First-principles data

Cl-terminated Si(100)-(2×1), one Cl per dimer atom, etch step (*Si)2(*SiCl)SiCl + F(g) → (*Si)2SiClF + *SiCl• (F• breaking the Si-Si dimer bond), 1.18 nm^2 surface supercell by rev-vdW-DF2//r2SCAN+rVV10 (remark: not checked against measurements) => reaction energy (from the separated reactants to the product) -3.87 eV